HISS run on peroxide O-O dimer (self-trapped holes, defect charge +2) in amorphous In-Zn-O (1:5 In:Zn), on atoms within a few Å of an O site at the top of the valence band, originally bonded to Zn at 1.89 Å, Zn at 1.91 Å, Zn at 1.93 Å, Fermi level at the conduction band minimum, against the perfect film (remark: a learned potential made the glass; not checked against measurements, and a related check on crystals missed; one site in one model) finished: defect formation energy, q = +2 = 4.30 eV
DD-PBE0 run on O_i in a-Ga-Zn-O (Ga:Zn = 1:5), at a site where it rests at charge 0 as a peroxide ion, with O bonded to Zn at 2.03 Å, Zn at 2.04 Å, Zn at 2.06 Å, and O bonded to Zn at 1.93 Å, Zn at 2.10 Å, Fermi level at the conduction band minimum, against ½O2 (remark: a learned potential made the glass; not checked against measurements, and a related check on crystals missed; one site in one model) finished: defect formation energy, q = 0 = 0.61 eV, defect formation energy, q = -2 = -2.15 eV
rev-vdW-DF2 run on Rh(CH3C(O)CHC(CH2)O)(acac)2 adsorbed on Rh(211), acac: acetylacetonate (remark: this method missed its lab check) finished: E_f (vs. Rh(s), CH4(g), H2O(g), H2(g)) = 12.72 eV
HSE06 run on N on O's site in amorphous In-Zn oxide (In:Zn = 1:1), at an O site originally bonded to Zn at 1.95 Å, In at 2.05 Å, In at 2.11 Å, Fermi level at the conduction band minimum, against ½N2 and ½O2 (remark: a learned potential made the glass; not checked against measurements, and a related check on crystals missed; one site in one model) finished: defect formation energy, q = +1 = 4.53 eV, defect formation energy, q = -1 = 4.06 eV
r²SCAN run on N on O's site in amorphous InGaZnO4 of low density (4.75 g/cm³), at an O site originally bonded to Ga at 1.81 Å, In at 2.05 Å, In at 2.21 Å, Fermi level at the conduction band minimum, against ½N2 and ½O2 (remark: a learned potential made the glass; not checked against measurements, and a related check on crystals missed; a single hole may be bound too weakly; one site in one model; may include the glass's own relaxation) finished: defect formation energy, q = 0 = 4.44 eV
r²SCAN run on F on O's site in amorphous In-Ga-Zn oxide (In:Ga:Zn = 1:1:2), at an O site originally bonded to Ga at 1.92 Å, Zn at 1.94 Å, Zn at 2.03 Å, In at 2.20 Å, Fermi level at the conduction band minimum, against ½F2 and ½O2 (remark: a learned potential made the glass; not checked against measurements; one site in one model; in a larger cell the conduction band may take its electrons; the ion has left its site, so it's more like an interstitial near a neutral vacancy; includes a lasting rearrangement of the glass) finished: defect formation energy, q = -1 = 0.80 eV
r2SCAN+rVV10//rev-vdW-DF2 run on CCH2CH2CCCHCHC/Ir(111) adsorption system (remark: the same calculation in rev-vdW-DF2 missed its lab check) finished: formation energy (reference species: CH4(g), H2(g)) = 7.51 eV
RPBE//rev-vdW-DF2 run on SiCl2SiCl3 on Si-terminated h-MoSi2(10-11) (remark: the same calculation in rev-vdW-DF2 missed its lab check) finished: reaction energy to form it from the gases HCl, SiH4 and H2 = -2.92 eV
r²SCAN run on interstitial O in a non-crystalline In-Ga-Zn mixed oxide (In:Ga:Zn = 2:1:3 by moles of metal), at a site where it rests at charge 0 as a peroxide ion, with O bonded to Ga at 1.91 Å, In at 2.38 Å, and O bonded to Zn at 2.01 Å, Zn at 2.02 Å, Zn at 2.15 Å, Fermi level at the conduction band minimum, against ½O2 (remark: a learned potential made the glass; not checked against measurements, and a related check on crystals missed; one site in one model; includes a lasting rearrangement of the glass) finished: defect formation energy, q = -2 = -0.48 eV
RPBE//rev-vdW-DF2 run on Mo(NH)Br adsorbed on the Mo/N-terminated (001) surface of β-Mo2N (remark: the same calculation in rev-vdW-DF2 missed its lab check) finished: E_f (vs. Mo(s), HBr(g), NH3(g), H2(g)) = -0.91 eV
RPBE//rev-vdW-DF2 run on Ni(PF3)2 adsorbate on the Ni/Si-terminated NiSi(111) facet (remark: the same calculation in rev-vdW-DF2 missed its lab check) finished: E_f (vs. Ni(s), HF(g), PH3(g), H2(g)) = -3.54 eV
optB88-vdW//rev-vdW-DF2 run on Ru(hfac) adsorbed on Ru(0001), hfac: hexafluoroacetylacetonate (remark: the same calculation in rev-vdW-DF2 missed its lab check) finished: formation energy referenced to solid Ru and gas-phase H2O, CH4, HF and H2 = 8.75 eV